[HSE06] LaIr3Ge2 (space group P6/mmm), r2SCAN structure: vF (Fermi-surface average) = 10.2 ×10⁵ m/s
[LAK] orthorhombic GeMoZr (space group No. 62), r2SCAN structure, axes b < a < c: vF (Fermi-surface average) = 4.34 ×10⁵ m/s
[LAK] alpha-ThSi2-type Ge2La, r2SCAN structure: vF (Fermi-surface average) = 7.39 ×10⁵ m/s
[LAK] Sr10Al4Si6O (space group Immm), r2SCAN structure, axes a < b < c: vF (Fermi-surface average) = 4.01 ×10⁵ m/s
[PBEsol] bcc K, r2SCAN structure: vF (Fermi-surface average) = 7.88 ×10⁵ m/s
[HSE06] orthorhombic Rh5Si3 (space group No. 55), r2SCAN structure, axes c < a < b: vF (Fermi-surface average) = 3.81 ×10⁵ m/s
[LAK] B2 AlSc, r2SCAN structure: vF (Fermi-surface average) = 5.64 ×10⁵ m/s
[LAK] tetragonal PSn, r2SCAN structure: vF (Fermi-surface average) = 14.3 ×10⁵ m/s
[HSE06] 1T-Nb2CS2 (space group P-3m1), r2SCAN structure (remark: without dispersion, so weakly bound layers or chains may lie too far apart): vF (Fermi-surface average) = 6.87 ×10⁵ m/s
[PBEsol] cubic InLi2Rh (space group No. 216), r2SCAN structure: vF (Fermi-surface average) = 7.95 ×10⁵ m/s
[PBEsol] orthorhombic LaMg2Pd (space group No. 63), r2SCAN structure, axes a < c < b: vF (Fermi-surface average) = 4.22 ×10⁵ m/s
[r²SCAN + SOC] tetragonal AsCdPt5 (space group No. 123), r2SCAN structure: vF (Fermi-surface average) = 5.30 ×10⁵ m/s
[HSE06] Re3N (space group P-6m2), r2SCAN structure: vF (Fermi-surface average) = 7.84 ×10⁵ m/s
[HSE06] L21 MgNi2Sn, r2SCAN structure: vF (Fermi-surface average) = 9.74 ×10⁵ m/s
[r²SCAN + SOC] tetragonal Te4Zr5 (space group No. 87), r2SCAN structure: vF (Fermi-surface average) = 3.08 ×10⁵ m/s
[PBEsol] orthorhombic Au3Y (space group No. 59), r2SCAN structure, axes a < c < b: vF (Fermi-surface average) = 7.41 ×10⁵ m/s
[LAK] hexagonal AlAuLu (space group No. 189), r2SCAN structure: vF (Fermi-surface average) = 5.75 ×10⁵ m/s
[HSE06] hexagonal As4Rh6Sr (space group No. 187), r2SCAN structure: vF (Fermi-surface average) = 4.46 ×10⁵ m/s
[PBEsol] hexagonal Hg (space group No. 191), r2SCAN structure (remark: the lattice has imaginary phonons at 295 K in one or more functionals): vF (Fermi-surface average) = 11.9 ×10⁵ m/s
[PBEsol] hexagonal Ga2Sr (space group No. 191), r2SCAN structure: vF (Fermi-surface average) = 6.23 ×10⁵ m/s
[HSE06] tetragonal BaOs2P2 (space group No. 139), r2SCAN structure: vF (Fermi-surface average) = 5.85 ×10⁵ m/s
[PBEsol] monoclinic Cu2Sn2Sr (space group No. 12), r2SCAN structure, axes b < c < a: vF (Fermi-surface average) = 7.47 ×10⁵ m/s
[r²SCAN + SOC] orthorhombic HgMg2 (space group No. 62), r2SCAN structure, axes b < a < c: vF (Fermi-surface average) = 9.58 ×10⁵ m/s
[LAK] tetragonal Ga5Pd (space group No. 140), r2SCAN structure: vF (Fermi-surface average) = 10.2 ×10⁵ m/s
[LAK] tetragonal AlNaSi (space group No. 129), r2SCAN structure: vF (Fermi-surface average) = 4.34 ×10⁵ m/s
[PBEsol] tetragonal As2BaCu6 (space group No. 123), r2SCAN structure: vF (Fermi-surface average) = 6.54 ×10⁵ m/s
[r2SCAN] BaPd2Sb2 (space group P4/nmm), r2SCAN structure: vF (Fermi-surface average) = 5.84 ×10⁵ m/s
[r²SCAN + SOC] orthorhombic B2Ru, r2SCAN structure, axes a < c < b: vF (Fermi-surface average) = 5.26 ×10⁵ m/s
[LAK] alpha-Al11La3, r2SCAN structure, axes a < b < c: vF (Fermi-surface average) = 6.70 ×10⁵ m/s
[r2SCAN] orthorhombic NiPSc (space group No. 62), r2SCAN structure, axes b < a < c (remark: its Fermi surface is small, so slight doping could change this greatly): vF (Fermi-surface average) = 3.10 ×10⁵ m/s
[LAK] Sr5Al9 (space group R-3m), r2SCAN structure: vF (Fermi-surface average) = 5.27 ×10⁵ m/s
[r2SCAN] trigonal Au3In2 (space group No. 164), r2SCAN structure (remark: the lattice has imaginary phonons at 295 K in one or more functionals): vF (Fermi-surface average) = 12.3 ×10⁵ m/s